ordered Be3Cd0.5Hg0.5Se4 [F-43m] was studied in TPSSh, where its onset energy of strong light absorption (abs. coeff. 10/μm) equals 3.687 eV, its reflectance at 589 nm equals 19.92 %, its refractive index at 589 nm equals 2.612, its imaginary refractive index (589 nm) equals 0.000, its refractive index at 193 nm equals 3.367 and its imaginary refractive index (193 nm) equals 2.017.

tetragonal Bi4Ti3O12 (under 2.5 GPa) was studied in r2SCAN, where its onset energy of strong light absorption (abs. coeff. 10/μm) equals 3.582 eV, its reflectance at 589 nm equals 22.41 %, its refractive index at 589 nm equals 2.798, its imaginary refractive index (589 nm) equals 0.000, its refractive index at 193 nm equals 2.570 and its imaginary refractive index (193 nm) equals 1.895. As measured, Bi4Ti3O12 (phase not stated) at ambient pressure has a refractive index of 2.6725 (at 589 nm).

Within HSE06, K2SnBr6 [I4/m] is found to have an onset energy of strong light absorption (abs. coeff. 10/μm) of 3.778 eV, a reflectance at 589 nm of 9.018 %, a refractive index at 589 nm of 1.858, an imaginary refractive index (589 nm) of 0.000, a refractive index at 193 nm of 2.787 and an imaginary refractive index (193 nm) of 0.570.

Rb3ReO4 [Imm2] was studied in HSE06, where its onset energy of strong light absorption (abs. coeff. 10/μm) equals 4.165 eV, its reflectance at 589 nm equals 9.353 %, its refractive index at 589 nm equals 1.881, its imaginary refractive index (589 nm) equals 0.000, its refractive index at 193 nm equals 2.255 and its imaginary refractive index (193 nm) equals 0.352.

Within r2SCAN, CsTlSe [P4/nmm] is found to have an onset energy of strong light absorption (abs. coeff. 10/μm) of 2.796 eV, a reflectance at 589 nm of 24.07 %, a refractive index at 589 nm of 2.898, an imaginary refractive index (589 nm) of 0.265, a refractive index at 193 nm of 1.299 and an imaginary refractive index (193 nm) of 0.860.

Within r2SCAN+D4, Xe [Im-3m] (at 1 GPa) is found to have an onset energy of strong light absorption (abs. coeff. 10/μm) of 7.783 eV, a reflectance at 589 nm of 5.410 %, a refractive index at 589 nm of 1.606, an imaginary refractive index (589 nm) of 0.000, a refractive index at 193 nm of 1.876 and an imaginary refractive index (193 nm) of 0.000. In the lab, Xe (solid, Fm-3m) at ambient pressure shows a refractive index of 1.443 (at 546.1 nm, solid at the triple point).

B8 BaO (ε_biax = -0.8% in the (11-20) plane) was studied in TASK, where its onset energy of strong light absorption (abs. coeff. 10/μm) equals 5.260 eV, its reflectance at 589 nm equals 10.13 %, its refractive index at 589 nm equals 1.934, its imaginary refractive index (589 nm) equals 0.000, its refractive index at 193 nm equals 2.305 and its imaginary refractive index (193 nm) equals 0.592. In experiments on unstrained BaO (Fm-3m), the refractive index is 1.98 (at 589.3 nm, 293 K).

Within GW (G0W0 from HSE06), Ba2BiTaO6 [C2/m] is found to have an onset energy of strong light absorption (abs. coeff. 10/μm) of 4.514 eV, a reflectance at 589 nm of 14.32 %, a refractive index at 589 nm of 2.218, an imaginary refractive index (589 nm) of 0.000, a refractive index at 193 nm of 2.819 and an imaginary refractive index (193 nm) of 1.256.

Within GW (G0W0 from HSE06), Mg4SSe2Te [C2] is found to have an onset energy of strong light absorption (abs. coeff. 10/μm) of 5.159 eV, a reflectance at 589 nm of 12.63 %, a refractive index at 589 nm of 2.103, an imaginary refractive index (589 nm) of 0.000, a refractive index at 193 nm of 3.200 and an imaginary refractive index (193 nm) of 1.235.

Within M08-HX, ZnO [P3m1] (+3.6% biaxial strain in the (0001) plane, other dimensions held) is found to have an onset energy of strong light absorption (abs. coeff. 10/μm) of 5.734 eV, a reflectance at 589 nm of 7.128 %, a refractive index at 589 nm of 1.728, an imaginary refractive index (589 nm) of 0.000, a refractive index at 193 nm of 1.914 and an imaginary refractive index (193 nm) of 0.336. When unstrained ZnO (P63mc) is measured, the refractive index is 2.02.

ZnMoN2 [P63mc] was studied in r2SCAN, where its onset energy of strong light absorption (abs. coeff. 10/μm) equals 1.920 eV, its reflectance at 589 nm equals 43.98 %, its refractive index at 589 nm equals 4.613, its imaginary refractive index (589 nm) equals 1.197, its refractive index at 193 nm equals 2.301 and its imaginary refractive index (193 nm) equals 2.455.

Within v2-sregTM, CdHfSi2O7 [C2] is found to have an onset energy of strong light absorption (abs. coeff. 10/μm) of 5.286 eV, a reflectance at 589 nm of 9.315 %, a refractive index at 589 nm of 1.879, an imaginary refractive index (589 nm) of 0.000, a refractive index at 193 nm of 2.307 and an imaginary refractive index (193 nm) of 0.714.